According to ωB97M-V//r²SCAN+rVV10, the reaction [C2H3O2]* + AlMe3 → Me* + [C2H3O2]AlMe2* (AlMe3 = trimethylaluminium) at a full inhibitor layer of acetic acid (bound by AcOH + OH* → C2H3O2* + H2O; 5.4 per nm²), less one molecule per cell, on a-Al2O3 (7.2 OH/nm²) (supercell area of 1.11 nm²) (remark: not checked against measurements; one patch of a glass that a learned potential made; the reference layer relaxed to a lower form; the slab has a lower form) has an apparent activation energy relative to the separated reactants of 0.40 eV and an ETS − EIS, with the adsorbed state as initial state (IS) of 1.93 eV.
At the r²SCAN on r²SCAN+rVV10 geometries level, the reaction Si-C + NH3 → Si-NH2 + H-C of one molecule with one Si-C bond in amorphous SiOC (9 at.% C, no H, modeled as Si42C10O64) (Si–C 1.89 Å, one bond taken as typical, target Si linked to 3 O and 1 C, outgoing C linked to 4 Si at 107°/114°/117° to the bond) (remark: barely checked against measurements; the glass is a bond-switching model; probably about 0.2 eV too low, to judge by coupled cluster on molecules) shows a barrier height ΔE‡ relative to the infinitely separated molecule and glass of 3.13 eV.
At the PBE0-D3(BJ) on r²SCAN+rVV10 geometries level, the reaction B-O + NH3 → B-NH2 + H-O of one molecule with one B-O bond in borophosphosilicate glass (Si28B6P4O75, B:P:Si = 3:2:14) (at a representative 1.35 Å B–O bond, attacked B coordinated by 3 O, leaving O by 1 B and 1 Si, B–O–Si angle 149°) (remark: barely checked against measurements; the glass is a bond-switching model; probably about 0.2 eV too low, to judge by coupled cluster on molecules) shows a barrier height ΔE‡ relative to the infinitely separated molecule and glass of 1.03 eV.
At the r²SCAN+rVV10 level, the reaction Ru(EtCp)2 → C14H17Ru* + H* (by C-H scission; Ru(EtCp)2 = bis(ethylcyclopentadienyl)ruthenium) at a full inhibitor layer of 2,2,6,6-tetramethyl-3,5-heptanedione (enol) (bound by Hthd → C11H19O2* + ½ H2; 1.3 per nm²), less one molecule per cell, on clean Cu(111) (supercell area of 1.48 nm²) (remark: not checked against measurements; an unconfirmed saddle; the inhibitors move aside, over an unknown barrier) shows an apparent activation energy relative to the separated reactants of 0.34 eV, an ETS − EIS, with the adsorbed state as initial state (IS) of 1.52 eV and an ETS(inhibited) − ETS(uninhibited), each at its best site of 0.38 eV.
According to rev-vdW-DF2 on r²SCAN+rVV10 geometries, the reaction C=C + HF → C(F)-CH of one molecule with one C=C bond in amorphous C96H54 (a-C:H, [H] = 36 at.%) (at one 1.37 Å bond picked for a low product, with the attacked C bonded to 1 H and 2 C, and the double bond's other C to 3 C at angles of 108° and 127° to the bond) (remark: barely checked against measurements; the glass is a bond-switching model; probably about 0.2 eV too low, to judge by coupled cluster on molecules) has a barrier height ΔE‡ relative to the infinitely separated molecule and glass of 1.98 eV and an energy barrier relative to the most stable pre-reaction complex at the bond of 2.32 eV.
According to HSE06-D3(BJ)//r²SCAN+rVV10, the reaction [C4H8O]* + Ru(PhEt)(Et-chd) → [C4H8O]Ru(PhEt)* + Et-chd (Ru(PhEt)(Et-chd) = (1-ethyl-1,4-cyclohexadiene)(ethylbenzene)ruthenium) at a full inhibitor layer of butanal (bound by butanal → C4H8O*; 0.9 per nm²) on amorphous Si3N4 surface with 4.3 NH2 nm⁻² and 4.3 NH nm⁻² (supercell area of 1.16 nm²) (remark: not checked against measurements; a spectator ligand has slipped on or left its metal; from a constrained structure, not a true saddle; its edge-sharing tetrahedra may be unusually reactive; one patch of a glass that a learned potential made; the constraint may raise the top; the slab has a lower form) has an apparent activation energy relative to the separated reactants of 2.75 eV and an ETS − EIS, with the adsorbed state as initial state (IS) of 3.93 eV.
According to rev-vdW-DF2//r²SCAN+rVV10, the reaction Mo(PhEt)2 → Mo(PhEt)* + PhEt* (Mo(PhEt)2 = bis(ethylbenzene)molybdenum) at a full inhibitor layer of pyridine (bound by pyridine → C5H4N* + ½ H2; 4.5 per nm²) on TiN(100) (clean surface) (supercell area of 1.78 nm²) (remark: not checked against measurements; a structure isn't fully relaxed; from a constrained structure, not a true saddle) has an apparent activation energy relative to the separated reactants of 8.08 eV and an ETS(inhibited) − ETS(uninhibited), each at its best site of 7.88 eV.
At the rev-vdW-DF2//r²SCAN+rVV10 level, the reaction [C2H3O2]* + HfCp2Cl2 → Cl* + [C2H3O2]Hf(C5H5)2Cl* (HfCp2Cl2 = dichlorobis(cyclopentadienyl)hafnium) at a full inhibitor layer of acetic acid (bound by AcOH + OH* → C2H3O2* + H2O; 6.7 per nm²), less one molecule per cell, on amorphous HfO2 with 6.7 OH per nm² (1.19 nm² cell) (remark: not checked against measurements; an unconfirmed saddle; one patch of a glass that a learned potential made) shows an apparent activation energy relative to the separated reactants of 0.72 eV and an ETS − EIS, with the adsorbed state as initial state (IS) of 1.40 eV.
At the optB88-vdW//r²SCAN+rVV10 level, the reaction MoCl5 → MoCl4* + Cl* at a full inhibitor layer of benzotriazole (bound by benzotriazole → C6H5N3*; 2.0 per nm²), less one molecule per cell, on clean W(110) (supercell area of 1.48 nm²) (remark: not checked against measurements) shows an apparent activation energy relative to the separated reactants of -5.92 eV, an ETS − EIS, with the adsorbed state as initial state (IS) of 0.21 eV, an ETS(inhibited) − ETS(uninhibited), each at its best site of 0.07 eV and a ΔE, separated reactants → adsorbed products of -6.02 eV.
According to rev-vdW-DF2//r²SCAN+rVV10, the reaction [C6H15O3Si]* + Ru(chd)(CO)3 → [C6H15O3Si]Ru(chd)(CO)2* + CO (Ru(chd)(CO)3 = tricarbonyl(1,3-cyclohexadiene)ruthenium) at a full inhibitor layer of trimethoxy(propyl)silane (bound by Si(nPr)(OMe)3 → SiC6H15O3* + ½ H2; 1.9 per nm²) on bare Ru(0001) (1.57 nm² cell) (remark: not checked against measurements) has an apparent activation energy relative to the separated reactants of 1.43 eV, an ETS − EIS, with the adsorbed state as initial state (IS) of 2.01 eV, a ΔE, separated reactants → adsorbed products of 1.19 eV and an E(separated products) − E(separated reactants) of 1.36 eV.
According to rev-vdW-DF2//r²SCAN+rVV10, the reaction MoCp2H2 → MoH(C5H5)2* + H* (MoCp2H2 = bis(cyclopentadienyl)dihydridomolybdenum) at a full inhibitor layer of butanethiol (bound by BuSH → C4H9S* + ½ H2; 5.9 per nm²) on clean Mo(110) (supercell area of 1.54 nm²) (remark: not checked against measurements; the inhibitors move aside, over an unknown barrier; the top may be a constrained point on the way into the layer) has an apparent activation energy relative to the separated reactants of 3.52 eV and an ETS(inhibited) − ETS(uninhibited), each at its best site of 6.43 eV.
At the rev-vdW-DF2//r²SCAN+rVV10 level, the reaction [C4H10O3P]* + Ru(tmm)(CO)3 → [C4H10O3P]Ru(tmm)(CO)2* + CO (Ru(tmm)(CO)3 = tricarbonyl(trimethylenemethane)ruthenium) at a full inhibitor layer of butylphosphonic acid (bound by BuPO3H2 + OH* → PC4H10O3* + H2O; 3.4 per nm²) on a-SiO2 (4.1 OH/nm²) (supercell area of 1.45 nm²) (remark: not checked against measurements; an unconfirmed saddle; one patch of a glass that a learned potential made; the slab has a lower form) shows an apparent activation energy relative to the separated reactants of 1.30 eV and an ETS − EIS, with the adsorbed state as initial state (IS) of 1.95 eV.